Calculated properties

| Formula | Space group | System | Functional | Remark | Result |
|---|---|---|---|---|---|
| gaseous ZnCl(NH2) | - | name: amidochlorozinc | ωB97X-D3(BJ) | - | zero-point energy 0.705 eV; lowest harmonic wavenumber 133 cm-1; highest harmonic wavenumber 3671 cm-1 |
| dissociation of an isolated MoF6 molecule into MoF5 and F⁻ upon capture of a free electron | - | - | CCSD(T)//ωB97X-D3(BJ) | not checked against measurements; some of this molecule's thresholds have a large triples correction | thermochemical threshold energy at 0 K 0.36 eV |
| Si(100)-(2×1), with one H on each dimer atom | - | etch step (*Si)2(*SiH)SiF + HF(g) → (*Si)(*SiH)SiF2 + *SiH (HF breaking the Si-Si back bond; doped with As; As in place of a subsurface Si, two bonds from the site), 1.18 nm² cell | transition-state theory on rev-vdW-DF2//r2SCAN+rVV10 | r2SCAN+rVV10 missed its lab check on barriers; a lower path may exist; a state is metallic, and so sensitive to the k-mesh; for very heavy doping, and the dopant's effect is uncertain by about 0.1 eV | log10 of the rate of crossing the barrier in s⁻¹ (from the gas at 1 Torr, per free site, 25 °C) -15.1; log10 of the rate of crossing the barrier in s⁻¹ (from the gas at 1 Torr, per free site, 250 °C) -7.3; log10 of the rate of crossing the barrier in s⁻¹ (from the gas at 1 Torr, per free site, 600 °C) -3.0; log10 of the rate constant of crossing the barrier in s⁻¹ (from the adsorbed state, 25 °C) -11.2; log10 of the rate constant of crossing the barrier in s⁻¹ (from the adsorbed state, 250 °C) -1.1; log10 of the rate constant of crossing the barrier in s⁻¹ (from the adsorbed state, 600 °C) 4.3 |
| amorphous InGaZnO4 quenched at 270 K/ps | - | In atom (neighbours O at 2.02, 2.03, 2.08, 2.29 and 2.44 Å; nearest metal In at 3.17 Å; 4.91 Å from the defect) at an O vacancy (charge +1; the missing O was bonded to 2 In, 1 Ga and 1 Zn; nearest metals In at 1.9 Å, Zn at 2.3 Å, In at 2.8 Å, Ga at 3.3 Å and Ga at 3.4 Å) | DFT (r2SCAN) | not checked against measurements; a learned potential made the glass; it may ionize in a larger cell; this method's Ga and In couplings were 30 to 70% too small in two measured radicals; the isotropic part lacks core polarization; this form is never the stable one in HSE06 | isotropic ¹¹⁵In hyperfine coupling 150 MHz; principal ¹¹⁵In hyperfine value (smallest in size) 148 MHz; principal ¹¹⁵In hyperfine value (middle in size) 148 MHz; principal ¹¹⁵In hyperfine value (largest in size) 155 MHz |
| B2H6 on the silanol-free α-quartz SiO2(0001) surface terminated by Si–O–Si bridges | - | molecular adsorption, coverage 0.70 nm⁻² | r2SCAN+rVV10 | - | deformation energy of the surface 0.00 eV; deformation energy of the adsorbate 0.00 eV; interaction energy of the deformed adsorbate and surface -0.25 eV; nonlocal dispersion term of the adsorption energy -0.15 eV |
| the aqueous cleavage of the Si-O bond of Si(OH)3-OCH3 (a cluster model of deposited SiO2) by HF | - | 3 further explicit waters, etchant at 1 mol/L, an alternative to the lowest path found, associative path | DLPNO-CCSD(T)/CBS//B3LYP-D4 plus ωB97M-V/SMD solvation | this method missed its lab check | Gibbs energy barrier at 25 °C (largest rise from the reactants or any minimum reached first) 89.1 kJ/mol |
| CHC(C)O adsorbed on the Ir(211) surface | - | - | RPBE//rev-vdW-DF2 | the same calculation in rev-vdW-DF2 missed its lab check | formation energy (against CH4(g), H2O(g) and H2(g)) 4.25 eV |
| titanium-doped rocksalt Al0.67Sc0.33N, dopant site fraction 6.25%, compensating cation-vacancy site fraction 2.08% | - | zero external stress, random alloy modelled by one Al28Sc16Ti3N48 SQS | r2SCAN+rVV10 | - | effective coordination number of Al 5.8; mean bond length of Al 2.066 Å; effective coordination number of Sc 5.9; mean bond length of Sc 2.166 Å; effective coordination number of Ti 5.7; mean bond length of Ti 2.068 Å |
| gas-phase dissociative electron attachment e⁻ + AlMe2(NEtMe) → AlMe(NEtMe)⁻ + CH3 | - | - | B2GP-PLYP-D3(BJ)//ωB97X-D3(BJ) | not checked against measurements | thermochemical threshold energy at 0 K 2.58 eV |
| a-In-Ga-Zn-O (In:Ga:Zn = 10:1:1) containing an O_i defect | - | relative to (1/2)O2 with E_F at the CB minimum, site whose relaxed q = 0 state is a peroxy group, bonds in Å: first O to Zn 2.00 and In 2.14, second O to In 2.17 and 2.41 | DFT (r2SCAN) | a learned potential made the glass; not checked against measurements, and a related check on crystals missed; one site in one model | formation energy (charge 0) 0.59 eV; formation energy (charge -2) -0.37 eV |
| the gas-phase protolysis TiCl4 + H2O2 → Ti(OOH)Cl3 + HCl | - | - | transition-state theory with Eckart tunneling on ωB97M-V//ωB97X-D3(BJ) | this method missed its lab check on rates | log10 of the rate constant in cm³ molecule⁻¹ s⁻¹ (100 °C, high-pressure limit) -18.3; log10 of the rate constant in cm³ molecule⁻¹ s⁻¹ (200 °C, high-pressure limit) -17.4; log10 of the rate constant in cm³ molecule⁻¹ s⁻¹ (300 °C, high-pressure limit) -16.8; log10 of the rate constant in cm³ molecule⁻¹ s⁻¹ (400 °C, high-pressure limit) -16.3 |
| La-Mg-Cu compound LaMg4Cu | P-62m | geometry optimized at the r²SCAN level | HSE06 + Boltzmann transport with a constant relaxation time | the same calculation in r2SCAN missed its lab check on Hall coefficients for a constant mean free path; so anisotropic that a polycrystal's value can lie far from the mean | ordinary weak-field Hall coefficient at 295 K (negative if electron-like) (field along a) 2.64 ×10⁻¹⁰ m³/C; ordinary weak-field Hall coefficient at 295 K (negative if electron-like) (field along c) 13.8 ×10⁻¹⁰ m³/C; ordinary weak-field Hall coefficient at 295 K (negative if electron-like) (averaged over directions) 6.34 ×10⁻¹⁰ m³/C |
| α-Ga2O3 | - | Ti replacing Ga (Ti_Ga), each chemical potential set to the energy per atom of the pure element | hybrid DFT (HSE06) | a hybrid suits this metal reservoir poorly; not checked against measurements | formation energy with Fermi level in mid gap -4.22 eV; most stable charge with Fermi level in mid gap 1 e; formation energy with Fermi level at valence band top (charge +1) -6.54 eV; formation energy with Fermi level at valence band top (charge 0) -2.60 eV |
| Al | Fm-3m | under uniaxial strain perpendicular to (110), in-plane lattice parameters fixed | DFT (r2SCAN) | past the first instability in r2SCAN | volume change (at 18% tensile strain) 18.0 %; volume change (at 21% tensile strain) 21.0 %; volume change (at 24% tensile strain) 24.0 %; volume change (at 27% tensile strain) 27.0 %; volume change (at 30% tensile strain) 30.0 %; volume change (at 33% tensile strain) 33.0 % |
| self-standing TiO2(001) film of 7 cationic layers derived from the bulk brookite structure | - | hkl relative to a 9.2 Å × 5.4 Å × 5.1 Å cell, unpassivated | one-shot HSE06 on r2SCAN+rVV10 orbitals and geometries | not checked against measurements; these methods wrongly put other TiO2 phases below rutile | energy relative to the bulk rutile (P42/mnm) phase 167.0 meV per cation; energy of the crystal that it was cut from relative to the bulk rutile (P42/mnm) phase -42.7 meV per cation |
| the gas-phase dissociative electron attachment e⁻ + Y(OH)3 → Y(OH)2 + OH⁻ | - | - | CCSD(T)//ωB97X-D3(BJ) | not checked against measurements | thermochemical threshold energy at 0 K 3.57 eV |